{"formula": "bare tungsten(110)", "case": "reaction BuCN → C5H8N* + H* (by C-H scission; BuCN = pentanenitrile), 1.13 nm² supercell, gas pressure 10 Pa", "xc": "transition-state theory on r2SCAN+rVV10", "remark": "this method missed its lab check on sticking probabilities; assumes that the H is carried off", "log10 of the net rate per site in s⁻¹ at 150 °C, ignoring competing reactions": 4.3, "log10 of the net rate per site in s⁻¹ at 250 °C, ignoring competing reactions": 4.4, "log10 of the net rate per site in s⁻¹ at 350 °C, ignoring competing reactions": 4.4, "log10 of the net rate per site in s⁻¹ at 450 °C, ignoring competing reactions": 4.3}
{"formula": "SiOCH model surface of methylated a-SiO2 (2.8 Si-CH3/nm², 1.4 OH/nm²)", "case": "reaction OH* + AcOH → OAc* + H2O (AcOH = acetic acid), 1.45 nm² supercell, gas pressure 10 Pa", "xc": "transition-state theory on r2SCAN+rVV10", "remark": "this method missed its lab check on sticking probabilities; a lower, reacted state exists; one patch of a glass that a learned potential made; the slab may have a lower form", "log10 of the net rate per site in s⁻¹ at 150 °C, ignoring competing reactions": -0.9, "log10 of the net rate per site in s⁻¹ at 250 °C, ignoring competing reactions": -0.9, "log10 of the net rate per site in s⁻¹ at 350 °C, ignoring competing reactions": -1.0, "log10 of the net rate per site in s⁻¹ at 450 °C, ignoring competing reactions": -1.0}
{"formula": "native-oxide model for ruthenium consisting of a disordered RuO2 layer on Ru(0001) with 3.8 OH per square nanometre", "case": "reaction MoCl5 → MoCl4* + Cl* at a full inhibitor layer of bis(dimethylamino)dimethylsilane (bound by SiMe2(NMe2)2 + H* → SiC4H12N* + C2H7N; 1.9 per nm²), 1.57 nm² supercell, gas pressure 10 Pa", "xc": "transition-state theory on r2SCAN+rVV10", "remark": "not checked against measurements; from a constrained structure, not a true saddle; one patch of a glass that a learned potential made; other bonds change too; the adsorbed precursor is ionized, so this holds only at about one per cell; the product can fall back, so it assumes a further step that takes 1 s; with estimated vibrations", "log10 of the net rate per site in s⁻¹ at 250 °C, ignoring competing reactions": 4.1, "log10 of the net rate per site in s⁻¹ at 400 °C, ignoring competing reactions": 0.8, "log10 of the net rate per site in s⁻¹ at 550 °C, ignoring competing reactions": -2.0}
{"formula": "amorphous Si3N4 with 4.3 NH2 and 4.3 NH per nm²", "case": "reaction [C4H8O]* + Mo(PhEt)2 → [C4H8O]Mo(PhEt)* + PhEt (Mo(PhEt)2 = bis(ethylbenzene)molybdenum) at a full inhibitor layer of butanal (bound by butanal → C4H8O*; 0.9 per nm²), 1.16 nm² cell, gas at 10 Pa", "xc": "transition-state theory on rev-vdW-DF2//r2SCAN+rVV10", "remark": "not checked against measurements; crowded by its periodic images; from a constrained structure, not a true saddle; its edge-sharing tetrahedra may be unusually reactive; one patch of a glass that a learned potential made; the slab has a lower form; with estimated vibrations", "log10 of the net rate per site in s⁻¹ at 150 °C, ignoring competing reactions": -18.4, "log10 of the net rate per site in s⁻¹ at 250 °C, ignoring competing reactions": -15.5, "log10 of the net rate per site in s⁻¹ at 350 °C, ignoring competing reactions": -13.5}